{"formula": "diamond cubic Si", "sg": "Fd-3m", "case": "Te_Si–F_i center, charge 0, spin 1/2, about C3v symmetry, nucleus: Si with 3 Si at 2.34 Å and 1 Te at 2.61 Å, with the most spin, mean of 3 alike", "xc": "HSE06 hybrid DFT", "remark": "the cell is far too small for this state; sensitive to the k-mesh", "net unpaired spin inside the atomic Voronoi polyhedron [electrons]": 0.064, "s-projected spin magnetization within the atom's PAW sphere [electrons]": 0.001, "spin-up minus spin-down p occupation in the atom's PAW sphere [electrons]": 0.019, "atomic d spin population ρd (PAW sphere) [electrons]": 0.001}
{"formula": "4H-SiC", "sg": "P63mc", "case": "Os on Si's site, 4H polytype, charge -1, spin 1/2, on the hexagonal site of Si, about Cs symmetry, nucleus: Si with 4 C at 1.85 to 1.90 Å, 3.09 Å from the atom with the most spin, mean of 2 alike", "xc": "r²SCAN on HSE06 geometries", "net unpaired spin inside the atomic Voronoi polyhedron [electrons]": 0.043}
{"formula": "rutile GeO2", "sg": "P42/mnm", "case": "Tc on Ge's site, charge +1, spin 1, about C2h symmetry, nucleus: Tc with 6 O at 1.91 to 1.94 Å, part of the defect and with the most spin", "xc": "r²SCAN on HSE06 geometries", "remark": "the ground state is unsure", "net unpaired spin inside the atomic Voronoi polyhedron [electrons]": 1.541}
{"formula": "hafnon (HfSiO4)", "case": "La_Hf defect, charge +1, spin 1, about C1 symmetry, nucleus: La with 8 O at 2.31 to 2.46 Å, part of the defect, 4.84 Å from the atom with the most spin", "xc": "DD-PBE0 on HSE06 geometries", "remark": "the defect's images may have set the spin's place", "net unpaired spin inside the atomic Voronoi polyhedron [electrons]": 0.007}
{"formula": "monoclinic HfO2", "sg": "P2_1/c", "case": "Ti_Hf–N_i center, charge 0, spin 1/2, about C1 symmetry, nucleus: Hf with 7 O at 2.05 to 2.54 Å and 1 N at 2.45 Å, 2.45 Å from the atom with the most spin", "xc": "HSE06 hybrid DFT", "remark": "this charge is never the stable one", "net unpaired spin inside the atomic Voronoi polyhedron [electrons]": 0.017, "spin-up minus spin-down p occupation in the atom's PAW sphere [electrons]": 0.001, "atomic d spin population ρd (PAW sphere) [electrons]": 0.011}
{"formula": "rutile SnO2", "case": "Hg_Sn defect, charge +1, spin 1/2, about C2h symmetry, nucleus: Hg with 6 O at 2.04 to 2.21 Å, part of the defect, 2.21 Å from the atom with the most spin", "xc": "PBEsol on HSE06 geometries", "net unpaired spin inside the atomic Voronoi polyhedron [electrons]": 0.171}
{"formula": "ordered Hf0.5Zr0.5O2", "sg": "Pc", "case": "Al_Hf–F_O center, polar orthorhombic phase, Hf and Zr in alternate (001) planes, charge -1, spin 1/2, on the O site with 2 Hf and 1 Zr at a mean 2.11 Å, about C1 symmetry, nucleus: Zr with 7 O at 2.07 to 2.26 Å, 3.52 Å from the atom with the most spin", "xc": "r²SCAN on HSE06 geometries", "net unpaired spin inside the atomic Voronoi polyhedron [electrons]": 0.028}
{"formula": "monoclinic ZrO2", "sg": "P21/c", "case": "Cl on O's site next to Ta on Zr's site, charge +1, spin 1/2, on the O site with 3 Zr at a mean 2.09 Å, about C1 symmetry, nucleus: Zr with 7 O at 2.04 to 2.32 Å, 4.0 Å from the atom with the most spin", "xc": "DD-PBE0 on HSE06 geometries", "net unpaired spin inside the atomic Voronoi polyhedron [electrons]": 0.019}
{"formula": "alpha-quartz SiO2", "sg": "P3_221", "case": "Tc_Si defect, charge -1, spin 2, about C2 symmetry, nucleus: Si with 4 O at 1.58 to 1.63 Å, 3.19 Å from the atom with the most spin, mean of 2 alike", "xc": "r²SCAN on HSE06 geometries", "net unpaired spin inside the atomic Voronoi polyhedron [electrons]": 0.012}
{"formula": "hexagonal La2O3", "sg": "P-3m1", "case": "Fe_La defect, charge +1, spin 3, about Cs symmetry, nucleus: Fe with 4 O at 1.90 to 1.92 Å, part of the defect and with the most spin", "xc": "r²SCAN on HSE06 geometries", "net unpaired spin inside the atomic Voronoi polyhedron [electrons]": 4.061}
{"formula": "β-Ga2O3", "case": "Ir_Ga defect, charge +1, spin 1/2, on the Ga site with 6 O at a mean 2.00 Å, about Cs symmetry, nucleus: Ir with 6 O at 1.95 to 2.04 Å, part of the defect and with the most spin", "xc": "HSE06 hybrid DFT", "net unpaired spin inside the atomic Voronoi polyhedron [electrons]": 0.711, "s-projected spin magnetization within the atom's PAW sphere [electrons]": 0.048, "spin-up minus spin-down p occupation in the atom's PAW sphere [electrons]": 0.004, "atomic d spin population ρd (PAW sphere) [electrons]": 0.709}
{"formula": "beta-Si3N4", "sg": "P63/m", "case": "Hg on Si's site, charge +1, spin 3/2, about C1 symmetry, nucleus: Si with 4 N at 1.71 to 1.74 Å, 3.66 Å from the atom with the most spin", "xc": "HSE06 hybrid DFT", "remark": "the ground state is unsure", "net unpaired spin inside the atomic Voronoi polyhedron [electrons]": 0.002, "s-projected spin magnetization within the atom's PAW sphere [electrons]": -0.003, "spin-up minus spin-down p occupation in the atom's PAW sphere [electrons]": -0.007, "atomic d spin population ρd (PAW sphere) [electrons]": 0.007}
{"formula": "wurtzite AlN", "sg": "P63mc", "case": "Sc on Al's site next to a vacancy of Al, charge -1, spin 1, about Cs symmetry, nucleus: Sc with 5 N at 1.96 to 2.73 Å, part of the defect, 4.32 Å from the atom with the most spin", "xc": "DD-PBE0 on HSE06 geometries", "net unpaired spin inside the atomic Voronoi polyhedron [electrons]": 0.004}
{"formula": "zinc-blende GaP", "sg": "F-43m", "case": "Si on P's site, charge 0, spin 1/2, about Cs symmetry, nucleus: Ga with 3 P at 2.34 to 2.36 Å and 1 Si at 2.45 Å, 2.45 Å from the atom with the most spin", "xc": "HSE06 hybrid DFT", "remark": "probably depends on the cell's size; sensitive to the k-mesh", "net unpaired spin inside the atomic Voronoi polyhedron [electrons]": 0.104, "s-projected spin magnetization within the atom's PAW sphere [electrons]": 0.004, "spin-up minus spin-down p occupation in the atom's PAW sphere [electrons]": 0.093, "atomic d spin population ρd (PAW sphere) [electrons]": 0.016}
{"formula": "zinc-blende GaAs", "sg": "F-43m", "case": "Ga_As–V_As center, charge +2, spin 1/2, about Cs symmetry, nucleus: Ga with 1 Ga at 2.45 Å and 3 As at 2.47 to 2.50 Å, 2.45 Å from the atom with the most spin", "xc": "DD-PBE0 on HSE06 geometries", "remark": "probably depends on the cell's size", "net unpaired spin inside the atomic Voronoi polyhedron [electrons]": 0.004}
{"formula": "α-Al2O3", "case": "Rh_Al defect, charge -2, spin 1, about C3 symmetry, nucleus: Rh with 6 O at 2.13 to 2.27 Å, part of the defect and with the most spin", "xc": "HSE06 hybrid DFT", "net unpaired spin inside the atomic Voronoi polyhedron [electrons]": 1.630, "s-projected spin magnetization within the atom's PAW sphere [electrons]": 0.002, "spin-up minus spin-down p occupation in the atom's PAW sphere [electrons]": 0.004, "atomic d spin population ρd (PAW sphere) [electrons]": 1.608, "atomic f spin population ρf (PAW sphere) [electrons]": 0.001}